Formula, Symmetry, Case, Method, Remark, Result
rhombohedral Ni2LaSi, R-3m, -, RPBE + Boltzmann transport, the same calculation in r2SCAN missed its lab check, "electrical resistivity due to phonon scattering at 673 K, current along a 33.8 μΩ·cm; ρc(673 K), phonon-limited 122 μΩ·cm; average electrical resistivity over crystal directions at 673 K, phonon scattering only 44.6 μΩ·cm"
F at the Σ7 (21-30)[0001] symmetric tilt grain boundary in hcp Ru, -, "substituting on the most open Ru site, one solute atom per 0.61 nm²", r2SCAN, this method missed its lab check, "dopant or impurity segregation energy, bulk Ru substitutional site as zero (negative if trapped) -1.58 eV"
Sr-site-substituted SrTiO3 in the perovskite structure (3 Ba per 4 f.u.), -, "lowest-energy configuration found, zero stress, space group Pm, pseudocubic axes with a ≤ b ≤ c", PBEsol, "not checked against measurements; a lower form of the perovskite cell exists; the cell is polar, so this may be a frozen ferroelectric's response; omits the quantum motion that keeps real SrTiO3 non-polar; includes local shifts around the defects", polarization P from ionic displacements and formal charges 21.1 μC cm⁻²
the Σ93 (825)[11-2] symmetric tilt grain boundary in fcc Cu, -, -, PBEsol + Landauer transport, the same calculation in r2SCAN missed its lab check, specific resistance (resistance × area) 0.126 fΩ m²; electron reflection coefficient R (mean) 12.6 %; Landauer conductance divided by cross-sectional area 1.007 ×10¹⁵ S/m²
hydroxylated m-HfO2(-111) with 2.3 terminal and 2.3 bridging OH groups per nm², -, "band of the O-C stretch of C bonded to Mo and O (the lower in wavenumber of 2 such; one mode per cell) at the reacting site after the step Mo(CO)6 → Mo(CO)5* + CO, 1.3 nm² per periodic cell", PBEsol, such values missed their lab check in r2SCAN+rVV10; the product may have lower forms, harmonic wavenumber 1863 1/cm
"aqueous conversion of [Hg(C3H3O4)(OH)(H2O)2] (distorted seesaw, singlet, ligand bound by 1 carboxyl O, protonated at carboxyl O) to [Hg(C3H3O4)(OH)(H2O)] (T-shaped, singlet, ligand bound by 1 carboxyl O, protonated at carboxyl O)", -, "balanced by liquid water; ligand, in any protonation state: malonate", ωB97M-V/SMD//B3LYP-D4 with no outer waters, not checked against measurements, ΔG⦵ at 25 °C -7.1 kJ/mol
"supported Ir_6 cluster on bare TiN(111), Ti-terminated", -, unreacted with the surface, PBEsol, "the same calculation in r2SCAN+rVV10 missed its lab check; a larger cell may hold a lower, longer shape; the slab's magnetism may be an artefact", energy of the heaped or upright form less the flat-lying form 3.83 eV
alpha-quartz SiO2, P3_221, "vacancy on the oxygen sublattice (V_O), N↑ − N↓ equivalent to 0 μB at q = 0 and 1 μB at q = -1", HISS, the same atoms are lower as another defect, "generalized coordinate change ΔQ, charge states 0/-1 4.47 amu^½ Å; maximum atomic displacement between charge states 0 and -1 0.49 Å"